{"formula": "Ta3SiC2", "sg": "P63/mmc", "xc": "r²SCAN", "N_5d(E_F) of Ta in states/(eV·Ta atom)": 0.63, "N_3p(E_F) of Si in states/(eV·Si atom)": 0.46, "N_2p(E_F) of C in states/(eV·C atom)": 0.16}
{"formula": "tetragonal IrV", "xc": "r²SCAN", "N_3d(E_F) of V in states/(eV·V atom)": 1.03, "N_5d(E_F) of Ir in states/(eV·Ir atom)": 0.38}